Computed values

According to vdW-DF2, the Cr-Pt compound CrPt5 [P4/mmm] (+0.5% biaxial strain in the (001) plane) has a density of states within about 0.2 eV of the Fermi energy of 1.524 states/eV per atom, a spin polarization near EF of 9.65 %, a maximum local spin moment of 1.024 μB, an energy relative to the unstrained structure of 0.748 meV per atom and a ⟨σ∥⟩ (tension positive) of 1.230 GPa. According to r2SCAN+rVV10, cobalt palladium sulfide (CoPdS2) [P-6m2] has a density of states within about 0.2 eV of the Fermi energy of 0.627 states/eV per atom and an average Fermi velocity of 3.568 10⁵ m/s. According to DFT-PBEsol, Fe3In [P63/mmc] (spins up-up-down) has a density of states within about 0.2 eV of the Fermi energy of 1.466 states/eV per atom, a spin polarization near EF of 14.25 %, a maximum local spin moment of 2.299 μB and an energy referenced to the calculation started from parallel spins of 260.0 meV per Fe atom. At the DFT-r2SCAN level, Ni3Sn-type Ti3In shows a density of states within about 0.2 eV of the Fermi energy of 0.866 states/eV per atom. At the rev-vdW-DF2 level, Ta2BSe2 [R-3m] shows a density of states within about 0.2 eV of the Fermi energy of 0.358 states/eV per atom. At the DFT-r2SCAN level, Zr3Ru3GeSi2 [P-62m] shows a density of states within about 0.2 eV of the Fermi energy of 0.446 states/eV per atom. At the DFT-r2SCAN level, manganese boride (Mn3B4) [Immm] (-0.8% biaxial strain in the (100) plane) shows a density of states within about 0.2 eV of the Fermi energy of 0.327 states/eV per atom, a spin polarization near EF of -2.02 % and a maximum local spin moment of 2.395 μB. In the lab, unstrained Mn3B4 (orthorhombic, Immm) shows an ordered moment of 2.92 μB (for Mn, 4.2 K, Mn I site). At the SCAN+rVV10 level, niobium cobalt silicide (NbCo3Si5) [I-4m2] shows a density of states within about 0.2 eV of the Fermi energy of 0.304 states/eV per atom. According to revTPSS, rubidium copper nickel chloride (Rb2CuNiCl6) [P-3m1] has a density of states within about 0.2 eV of the Fermi energy of 0.478 states/eV per atom, a spin polarization near EF of -97.22 % and a maximum local spin moment of 1.514 μB. According to DFT-r2SCAN, Lu2IrCo [P4/mmm] (at 5 GPa) has a density of states within about 0.2 eV of the Fermi energy of 0.345 states/eV per atom, an average Fermi velocity of 6.318 10⁵ m/s, a spin polarization near EF of 6.21 % and a maximum local spin moment of 1.257 μB. According to vdW-DF-C09, the Y-Cd-Au-Zn compound Y4CdAuZn2 [Pmm2] has a density of states within about 0.2 eV of the Fermi energy of 0.904 states/eV per atom. At the mBEEF level, the Ti-In compound Ti5In [Cmmm] (-0.75% uniaxial strain along [010]) shows a density of states within about 0.2 eV of the Fermi energy of 1.304 states/eV per atom. According to MVS, cobalt hafnium silicide (Co2HfSi2) [I4/mmm] has a density of states within about 0.2 eV of the Fermi energy of 0.550 states/eV per atom. At the WC level, Sc5SeTe4 [R-3m] shows a density of states within about 0.2 eV of the Fermi energy of 0.744 states/eV per atom. At the DFT-r2SCAN level, TaWMo4CuIr [Pmm2] (+2% biaxial strain in the (010) plane) (remark: doubtful: the average over energy may be far from the value at the Fermi level itself, and can even change the other way) shows a density of states within about 0.2 eV of the Fermi energy of 1.090 states/eV per atom. According to DFT-PBEsol, the Hf-Fe-Cd compound Hf2FeCd [P4/mmm] (on the lattice of Hf2FeIn) has a density of states within about 0.2 eV of the Fermi energy of 1.012 states/eV per atom and an average Fermi velocity of 2.915 10⁵ m/s.